V_O with added S near the a-SiO₂/a-InGaZnO₄ interface (model 2), 1.3 Å into the a-InGaZnO₄ from interface 2 by TASK (remark: one site in one model; shallow levels aren't counted; the passivant doesn't stay bonded at the defect; includes a wider rearrangement of the stack; a more oxidized form may be more stable; its depth differs with its charge) => stable charge with the Fermi level at the VBM of amorphous InGaZnO4 6 e
Ga-site Cu with added H close to the a-HfO₂/a-InGaZnO₄ interface, 3.1 Å into the a-InGaZnO₄ from interface 1 by r²SCAN (remark: one site in one model; shallow levels aren't counted) => stable charge with the Fermi level at the VBM of amorphous InGaZnO4 1 e, stable charge with the Fermi level at the CBM of amorphous InGaZnO4 0.00 e
N on O's site with added F near the interface of amorphous Al2O3 on amorphous InGaZnO4, 2.5 Å into the amorphous InGaZnO4 from interface 1 by HISS (remark: one site in one model; shallow levels aren't counted; includes a wider rearrangement of the stack; a more oxidized form may be more stable) => stable charge with the Fermi level at the VBM of amorphous InGaZnO4 4 e